Crystal  Symmetry  System  Method  Result
monoclinic W₂SeS₂Te  Cm  -1% uniaxial strain parallel to [001]  r2SCAN+rVV10  maximum distance from W to its first-shell neighbors 2.714 Å; mean strain normal to the load axis 0.164 %
orthorhombic intermetallic NbW₃  Immm  at a pressure of 6 GPa  r²SCAN  maximum distance from W to its first-shell neighbors 2.769 Å; dilatation ΔV/V -2.034 %
monoclinic MgWS₄ (magnesium tungsten sulfide)  P2/c  (100)-plane biaxial strain: -3%  r²SCAN  maximum distance from W to its first-shell neighbors 2.544 Å; ε_zz (z normal to the (100) plane) 3.341 %